{"formula": "ligand exchange between [NbOF3(OH)(H2O)]⁻ and HF yielding [NbOF4(H2O)]⁻ and H2O in aqueous solution", "xc": "PBE0-D3(BJ)/SMD//B3LYP-D4 with no outer waters", "remark": "not checked against measurements, and ωB97M-V/SMD's mean absolute error on binding constants is 8.1 log units", "log10 of the equilibrium constant at 25 °C": 8.4}
{"formula": "reaction [Zr(OH)4(H2O)2] + C3H7NO2 ⇌ [Zr(C3H6NO2)(OH)3(H2O)] + 2 H2O in aqueous solution", "case": "ligand, in any protonation state: L-alaninate", "xc": "r2SCAN-D4/SMD//B3LYP-D4 with no outer waters", "remark": "not checked against measurements, and ωB97M-V/SMD's mean absolute error on binding constants is 8.1 log units", "log10 of the equilibrium constant at 25 °C": 5.4}
{"formula": "proton-assisted ligand exchange of aqueous [PtCl2(OH)2(H2O)2] with Cl⁻ ([PtCl2(OH)2(H2O)2] + Cl⁻ + H⁺ ⇌ [PtCl3(OH)(H2O)2] + H2O)", "xc": "r2SCAN-D4/SMD//B3LYP-D4 with no outer waters and a literature proton hydration energy", "remark": "not checked against measurements, and ωB97M-V/SMD's mean absolute error on binding constants is 8.1 log units", "log10 of the equilibrium constant at 25 °C": 11.2}
{"formula": "aqueous-phase reaction [Hf(OH)2(H2O)6]²⁺ + NH2OH → [Hf(NH2O)(OH)(H2O)5]²⁺ + 2 H2O", "case": "ligand, in any protonation state: hydroxylamine", "xc": "DLPNO-CCSD(T)/CBS//B3LYP-D4 plus ωB97M-V/SMD solvation with no outer waters", "remark": "not checked against measurements, and ωB97M-V/SMD's mean absolute error on binding constants is 8.1 log units", "log10 of the equilibrium constant at 25 °C": 8.0}
{"formula": "reaction of [TiO(OH)4]²⁻ with C2H4O3 in water to give [TiO(C2H2O3)(OH)2]²⁻ plus 2 H2O", "case": "ligand, in any protonation state: glycolate", "xc": "LC-ωPBE-D3(BJ)/SMD//B3LYP-D4 with no outer waters", "remark": "not checked against measurements, and ωB97M-V/SMD's mean absolute error on binding constants is 8.1 log units", "log10 of the equilibrium constant at 25 °C": 16.6}
{"formula": "aqueous equilibrium [MoO3(OH)]⁻ + HF ⇌ [MoO3F(H2O)]⁻", "xc": "ωB97M-V/C-PCM//B3LYP-D4 with no outer waters", "remark": "not checked against measurements, and ωB97M-V/SMD's mean absolute error on binding constants is 8.1 log units", "log10 of the equilibrium constant at 25 °C": 3.3}
{"formula": "reaction [Hf(OH)4(H2O)2] + CH2O2 ⇌ [Hf(CHO2)(OH)3(H2O)2] + H2O in aqueous solution", "case": "ligand, in any protonation state: formate", "xc": "DLPNO-CCSD(T)/CBS//B3LYP-D4 plus ωB97M-V/SMD solvation with no outer waters", "remark": "not checked against measurements, and ωB97M-V/SMD's mean absolute error on binding constants is 8.1 log units", "log10 of the equilibrium constant at 25 °C": 5.8}
{"formula": "ligand substitution in aqueous medium ([Zr(OH)4(H2O)2] + H⁺ + NCS⁻ ⇄ [Zr(NCS)(OH)3(H2O)2] + H2O)", "case": "ligand, in any protonation state: thiocyanate", "xc": "ωB97M-V/C-PCM//B3LYP-D4 with no outer waters and a literature proton hydration energy", "remark": "not checked against measurements, and ωB97M-V/SMD's mean absolute error on binding constants is 8.1 log units", "log10 of the equilibrium constant at 25 °C": 6.2}
{"formula": "ligand exchange between [SbF(OH)3]⁻ and HF yielding [SbF2(OH)2]⁻ and H2O in aqueous solution", "xc": "PBE0-D3(BJ)/SMD//B3LYP-D4 with no outer waters", "remark": "not checked against measurements, and ωB97M-V/SMD's mean absolute error on binding constants is 8.1 log units", "log10 of the equilibrium constant at 25 °C": 9.7}
{"formula": "the aqueous equilibrium [Si(OH)4] + C2H2O4 ⇌ [Si(C2HO4)(OH)3(H2O)]", "case": "ligand, in any protonation state: oxalate", "xc": "r2SCAN-D4/SMD//B3LYP-D4 with no outer waters", "remark": "not checked against measurements, and ωB97M-V/SMD's mean absolute error on binding constants is 8.1 log units", "log10 of the equilibrium constant at 25 °C": -7.4}
{"formula": "reaction [As(OH)3] + C2H5NO2 ⇌ [As(C2H4NO2)(OH)2] + H2O in aqueous solution", "case": "ligand, in any protonation state: glycinate", "xc": "PBE0-D3(BJ)/SMD//B3LYP-D4 with no outer waters", "remark": "not checked against measurements, and ωB97M-V/SMD's mean absolute error on binding constants is 8.1 log units", "log10 of the equilibrium constant at 25 °C": -5.9}
{"formula": "ligand exchange between [MoOF3(OH)(H2O)]⁻ and HF yielding [MoOF4(H2O)]⁻ and H2O in aqueous solution", "xc": "PBE0-D3(BJ)/SMD//B3LYP-D4 with no outer waters", "remark": "not checked against measurements, and ωB97M-V/SMD's mean absolute error on binding constants is 8.1 log units", "log10 of the equilibrium constant at 25 °C": 6.3}
{"formula": "the aqueous equilibrium [Sb(OH)4]⁻ + H3PO4 ⇌ [Sb(HPO4)(OH)2(H2O)]⁻ + H2O", "case": "ligand, in any protonation state: phosphate", "xc": "ωB97M-V/C-PCM//B3LYP-D4 with no outer waters", "remark": "not checked against measurements, and ωB97M-V/SMD's mean absolute error on binding constants is 8.1 log units", "log10 of the equilibrium constant at 25 °C": 12.9}
{"formula": "ligand exchange between [NbO(OH)4(H2O)]⁻ and C2H4O2 yielding [NbO(C2H3O2)(OH)3(H2O)]⁻ and H2O in aqueous solution", "case": "ligand, in any protonation state: acetate", "xc": "ωB97M-V/SMD//B3LYP-D4 with 12 explicit outer waters", "remark": "not checked against measurements, and ωB97M-V/SMD's mean absolute error on binding constants is 1.8 log units", "log10 of the equilibrium constant at 25 °C": 4.5, "standard Gibbs energy of reaction at 25 °C [kJ/mol]": -25.5}
{"formula": "ligand exchange between [Sb(HO2)2(OH)4]⁻ and H2O2 yielding [Sb(HO2)3(OH)3]⁻ and H2O in aqueous solution", "case": "ligand, in any protonation state: peroxide", "xc": "LC-ωPBE-D3(BJ)/SMD//B3LYP-D4 with no outer waters", "remark": "not checked against measurements, and ωB97M-V/SMD's mean absolute error on binding constants is 8.1 log units", "log10 of the equilibrium constant at 25 °C": -2.4}
{"formula": "the aqueous equilibrium [PtCl3(OH)(H2O)2] + Cl⁻ + H⁺ ⇌ [PtCl4(H2O)2] + H2O", "xc": "ωB97M-V/SMD//B3LYP-D4 with no outer waters and a literature proton hydration energy", "remark": "not checked against measurements, and ωB97M-V/SMD's mean absolute error on binding constants is 8.1 log units", "log10 of the equilibrium constant at 25 °C": 9.3, "standard Gibbs energy of reaction at 25 °C [kJ/mol]": -52.9}
{"formula": "ligand exchange between [TeO(OH)5]⁻ and H4SiO4 yielding [TeO(H3SiO4)(OH)4]⁻ and H2O in aqueous solution", "case": "ligand, in any protonation state: silicate", "xc": "r2SCAN-D4/SMD//B3LYP-D4 with 12 explicit outer waters", "remark": "not checked against measurements, and ωB97M-V/SMD's mean absolute error on binding constants is 1.8 log units", "log10 of the equilibrium constant at 25 °C": -3.8}
{"formula": "aqueous-phase reaction [Zr(OH)2(H2O)6]²⁺ + C3H4O4 → [Zr(C3H3O4)(OH)(H2O)5]²⁺ + 2 H2O", "case": "ligand, in any protonation state: malonate", "xc": "ωB97M-V/C-PCM//B3LYP-D4 with no outer waters", "remark": "not checked against measurements, and ωB97M-V/SMD's mean absolute error on binding constants is 8.1 log units", "log10 of the equilibrium constant at 25 °C": 3.6}
{"formula": "reaction [CrO2(OH)2] + HF ⇌ [CrO2F(OH)] + H2O in aqueous solution", "xc": "DLPNO-CCSD(T)/CBS//B3LYP-D4 plus ωB97M-V/SMD solvation with no outer waters", "remark": "not checked against measurements, and ωB97M-V/SMD's mean absolute error on binding constants is 8.1 log units; a large T1 diagnostic", "log10 of the equilibrium constant at 25 °C": 1.0}
{"formula": "ligand exchange between [Sb(OH)4]⁻ and HF yielding [SbF(OH)3]⁻ and H2O in aqueous solution", "xc": "r2SCAN-D4/SMD//B3LYP-D4 with 12 explicit outer waters", "remark": "not checked against measurements, and ωB97M-V/SMD's mean absolute error on binding constants is 1.8 log units", "log10 of the equilibrium constant at 25 °C": 7.6}
{"formula": "the aqueous equilibrium [MoO2(C2H3O2)(OH)(H2O)2] + C2H4O2 ⇌ [MoO2(C2H3O2)(C2H4O2)(OH)(H2O)] + H2O", "case": "ligand, in any protonation state: acetate", "xc": "r2SCAN-D4/SMD//B3LYP-D4 with no outer waters", "remark": "not checked against measurements, and ωB97M-V/SMD's mean absolute error on binding constants is 8.1 log units", "log10 of the equilibrium constant at 25 °C": -2.0}
{"formula": "aqueous equilibrium [MoO3Cl]⁻ + Cl⁻ + H2O + H⁺ ⇌ [MoO2Cl2(OH)(H2O)]⁻", "xc": "PBE0-D3(BJ)/SMD//B3LYP-D4 with 12 explicit outer waters", "remark": "not checked against measurements, and ωB97M-V/SMD's mean absolute error on binding constants is 1.8 log units", "log10 of the equilibrium constant at 25 °C": -6.0}
{"formula": "ligand exchange between [B(OH)4]⁻ and HF yielding [BF(OH)3]⁻ and H2O in aqueous solution", "xc": "r2SCAN-D4/SMD//B3LYP-D4 with 12 explicit outer waters", "remark": "not checked against measurements, and ωB97M-V/SMD's mean absolute error on binding constants is 1.8 log units", "log10 of the equilibrium constant at 25 °C": 4.5}
{"formula": "reaction [Si(OH)4] + C7H6O3 ⇌ [Si(C7H5O3)(OH)3] + H2O in aqueous solution", "case": "ligand, in any protonation state: salicylate", "xc": "r2SCAN-D4/SMD//B3LYP-D4 with 12 explicit outer waters", "remark": "not checked against measurements, and ωB97M-V/SMD's mean absolute error on binding constants is 1.8 log units", "log10 of the equilibrium constant at 25 °C": -3.6}